First-principles data

Q: What does LAK on r2SCAN geometries give for a Ga atom (bonded to 4 O; 3.96 Å from the defect) at an O vacancy holding two H (charge 0; as two H on metals; the missing O was bonded to 2 Ga and 1 Zn; nearest metals Ga at 1.9 Å, Zn at 2.1 Å, Ga at 2.5 Å, Ga at 3.1 Å and Zn at 3.4 Å) in amorphous InGaZnO4 (remark: such values missed their lab check; a learned potential made the glass)?
A: The quadrupole coupling C_Q of ⁷¹Ga is 16.1 MHz.